{"compound": "CuFeSi2N4", "space_group": "Pc", "system": "(210) surface", "method": "r²SCAN+rVV10", "remark": "may be polar", "specific surface energy [J/m^2]": 2.30}
{"compound": "AuAlWO₆", "space_group": "#13", "method": "r2SCAN meta-GGA", "magnetization M [Bohr magnetons per atom]": 0.00}
{"compound": "BiCuTiO₄", "space_group": "#26", "method": "r²SCAN+rVV10", "theoretical bandgap energy [eV]": 1.75}
{"compound": "RuWO6", "space_group": "C2/m", "method": "r²SCAN+rVV10", "volume per atom [Å3/atom]": 17.6}
{"compound": "ZnInSbTe", "space_group": "#160", "system": "(011̄8) face", "method": "r²SCAN+rVV10", "specific surface energy [J/m^2]": 0.47}
{"compound": "HfTi₂Ni₉", "space_group": "#194", "system": "(0001) face, non-spin-polarized", "method": "r2SCAN meta-GGA", "specific surface energy [J/m^2]": 2.35}
{"compound": "beryllium monoxide (BeO)", "space_group": "#225", "method": "HSE06 hybrid DFT", "theoretical smallest direct band-gap energy E_g,dir [eV]": 10.64, "experiment": "BeO (P63mc): band gap 10.6 eV"}
{"compound": "Ca₂MnAl₃", "space_group": "#5", "method": "r2SCAN meta-GGA", "maximum magnetic moment on an individual atom [μB]": 4.01, "μ_0M_s [T]": 0.00, "magnitude of the spin polarization at the Fermi level [%]": 0.00, "energy of the lowest non-ferromagnetic order relative to the ferromagnetic state [meV per magnetic atom]": -133}